DFT results

When C_Si–C_Si in 3C-SiC (F4̄3m, #216) (3C polytype, charge +1, spin 1/2, about Cs symmetry, nucleus: C with 3 C at 1.52 to 1.53 Å, part of the defect, 2.69 Å from the atom with the most spin) is calculated with r²SCAN on HSE06 geometries (remark: in a test radical the isotropic part was over 25% off the all-electron value), the isotropic HFCC for ¹³C is 2.67 MHz and the ¹³C anisotropic hyperfine parameter b (A∥ = a + 2b) is -3.04 MHz.
We ran PBEsol on HSE06 geometries on Mg_C–O_C in cubic C (Fd3̄m, #227) (charge +1, spin 3/2, about Cs symmetry, nucleus: C with 4 C at 1.52 to 1.55 Å, 4.74 Å from the atom with the most spin, mean of 4 alike) (remark: the ground state is unsure) and found that its isotropic HFCC for ¹³C is 6.95 MHz, its ¹³C anisotropic hyperfine parameter b (A∥ = a + 2b) is 1.66 MHz and its integrated spin magnetization in the atom's Voronoi volume is 0.036 electrons.
When C on O's site next to S on O's site in monoclinic HfO2 (P21/c) (charge +1, spin 1/2, on the O site with 3 Hf at a mean 2.08 Å and the O site with 3 Hf at a mean 2.08 Å, about C1 symmetry, nucleus: C with 1 S at 1.72 Å and 3 Hf at 2.20 to 2.37 Å, part of the defect and with the most spin) is calculated with r²SCAN on HSE06 geometries (remark: in a test radical the isotropic part was over 25% off the all-electron value), the isotropic HFCC for ¹³C is 107 MHz and the ¹³C anisotropic hyperfine parameter b (A∥ = a + 2b) is 59.2 MHz.
When C_O–C_O in HfZrO₄ (Pc, #7) (polar orthorhombic phase, Hf and Zr in alternate (001) planes, charge -1, spin 1/2, on the O site with 2 Hf and 2 Zr at a mean 2.19 Å and the O site with 2 Hf and 2 Zr at a mean 2.19 Å, about C1 symmetry, nucleus: C with 1 C at 1.46 Å, 2 Zr at 2.16 to 2.17 Å and 2 Hf at 2.33 to 2.48 Å, part of the defect, 1.46 Å from the atom with the most spin) is calculated with hybrid DFT (HSE06) (remark: this charge is never the stable one), the isotropic HFCC for ¹³C is -2.14 MHz, the ¹³C anisotropic hyperfine parameter b (A∥ = a + 2b) is 17.3 MHz, the integrated spin magnetization in the atom's Voronoi volume is 0.206 electrons, the atomic s spin population ρs (PAW sphere) is 0.003 electrons and the l = 1 component of the spin population in the atom's PAW sphere is 0.086 electrons.
We ran hybrid DFT (HSE06) on C_N–Zn_Al in AlN (charge -1, spin 1/2, about C3v symmetry, nucleus: C with 3 Al at 1.91 Å and 1 Zn at 2.12 Å, part of the defect and with the most spin) and found that its isotropic HFCC for ¹³C is 23.6 MHz, its ¹³C anisotropic hyperfine parameter b (A∥ = a + 2b) is 52.4 MHz, its integrated spin magnetization in the atom's Voronoi volume is 0.597 electrons, its atomic s spin population ρs (PAW sphere) is 0.013 electrons and its l = 1 component of the spin population in the atom's PAW sphere is 0.294 electrons.
We ran r²SCAN on HSE06 geometries on C_O–Si_Al in corundum (Al₂O₃) (charge 0, spin 1/2, about C1 symmetry, nucleus: C with 1 Si at 1.80 Å and 3 Al at 1.92 to 2.04 Å, part of the defect and with the most spin) (remark: in a test radical the isotropic part was over 25% off the all-electron value) and found that its isotropic HFCC for ¹³C is 90.0 MHz and its ¹³C anisotropic hyperfine parameter b (A∥ = a + 2b) is 67.3 MHz.
We ran PBEsol on HSE06 geometries on C_N–O_N in c-BN (charge +1, spin 1/2, about C1 symmetry, nucleus: C with 4 B at 1.53 to 1.72 Å, part of the defect and with the most spin) and found that its isotropic HFCC for ¹³C is 9.99 MHz, its ¹³C anisotropic hyperfine parameter b (A∥ = a + 2b) is 28.6 MHz and its integrated spin magnetization in the atom's Voronoi volume is 0.247 electrons.
When C_O–Sc_Zr in monoclinic ZrO₂ (P2₁/c, #14) (charge 0, spin 1/2, on the O site with 3 Zr at a mean 2.09 Å, about C1 symmetry, nucleus: C with 1 O at 1.41 Å, 3 Zr at 2.22 to 2.81 Å and 1 Sc at 2.30 Å, part of the defect and with the most spin) is calculated with r²SCAN on HSE06 geometries (remark: this charge is never the stable one; in a test radical the isotropic part was over 25% off the all-electron value), the isotropic HFCC for ¹³C is 130 MHz and the ¹³C anisotropic hyperfine parameter b (A∥ = a + 2b) is 60.8 MHz.